Formula  Symmetry  Case  Method  Remark  Result
ZnRu2Ba3O9  P-3m1, No. 164  -  DFT (PBEsol)  -  volume 12.7 Å³/atom
AuSiAs  P1  neutral As vacancy, 36-atom cell, from the pure elements  DFT (PBEsol)  -  formation energy 2.53 eV
Ga3AuLa3Ge2  P31m, No. 157  Cd dopant on an Au site (CdAu), 1 in 6  DFT (PBEsol)  -  substitution energy 0.98 eV
LaGaAl3  I4mm  -  DFT (PBEsol)  without LO-TO splitting  highest zone-center phonon 347 cm-1